Calculated properties

Calculations on a substitutional rhenium impurity at the silicon site (Re_Si) in 4H-SiC (P6_3mc) (4H polytype, charge +1, spin 1, on the quasi-cubic site of Si, about C3v symmetry, nucleus: C with 3 Si at 1.89 to 1.91 Å and 1 Re at 1.97 Å, 1.97 Å from the atom with the most spin, mean of 3 alike) with DFT-HSE06 yield a ¹³C hyperfine tensor eigenvalue with the smallest absolute value of -11.2 MHz, a ¹³C hyperfine principal value A_2 (intermediate in magnitude) of -12.3 MHz, a ¹³C hyperfine principal value A_zz (largest in magnitude) of -14.9 MHz and a part of the ¹³C hyperfine constant a_iso due to core-electron spin polarization of 0.08 MHz.